Simulation summary

alpha-aluminum oxide (space group R-3c), hafnium-calcium pair (Hf(Al)–Ca(Al)), charge +1, spin 1/2, about C1 symmetry, nucleus: Al with 6 O at 1.84 to 1.97 Å, 1.87 Å from the atom with the most spin; DD-PBE0 on HSE06 geometries (remark: the isotropic part lacks core polarization); ²⁷Al isotropic hyperfine coupling constant: -11.8 MHz; ²⁷Al dipolar hyperfine coupling b (A_∥ = a_iso + 2b): 0.75 MHz
aluminum nitride, aluminum-site tungsten, charge +1, spin 1, about C3v symmetry, nucleus: Al with 4 N at 1.86 to 1.92 Å, 2.96 Å from the atom with the most spin, mean of 3 alike; PBEsol on HSE06 geometries (remark: the isotropic part lacks core polarization); ²⁷Al isotropic hyperfine coupling constant: 21.3 MHz; ²⁷Al dipolar hyperfine coupling b (A_∥ = a_iso + 2b): 0.84 MHz